Crystal  Symmetry  Functional  Frequency of the lowest Γ-point optical mode (negative values denote imaginary frequencies) [1/cm]
orthorhombic Ca4MgZn3Ge4  Imm2  PBEsol  -60.68